Simulation summary

[PBE+U] orthorhombic Eu3Zn4Si4 (Immm, #71): lattice parameter a = 4.253 angstrom, lattice constant b = 4.369 angstrom, unit cell dimension c = 24.95 angstrom
[GLLB-SC] MgGeO2 (Amm2), at 10 GPa: calculated smallest valence-to-conduction band gap at the same k-point = 2.316 eV
[LDA] NbW2S6, 2D form: N(E) within ~0.2 eV of EF = 0.351 states/eV per atom
[MACE-MPA-0 (machine-learned potential)] monoclinic InGaAl2S6 (Cm, #8): mean atomic volume = 25.2 Å³/atom
[MACE-MPA-0+D3(BJ) (machine-learned potential)] monoclinic SnGe3O7 (C2, #5): VRH shear modulus G = 46.33 GPa, polycrystalline Young's modulus (Hill) = 122.1 GPa, Poisson's ratio νH in the Hill approximation = 0.318, polycrystalline longitudinal elastic wave velocity vl = 5.629 km s⁻¹, speed of sound (shear waves, polycrystal) = 2.907 km s⁻¹, Debye temperature from elastic constants = 419.2 K
[PBEsol] trigonal AuCuSn2 (P-3m1, #164), -1.5% uniaxial strain along [0001]: mean atomic volume = 20.2 Å³/atom
[MACE-MPA-0 (machine-learned potential)] trigonal CdHgSTe (P3m1, #156), -1.2% uniaxial strain along [0001]: mean atomic volume = 31.5 Å³/atom
[LDA] GaSbSeTe2, 2D form: IP = 5.26 eV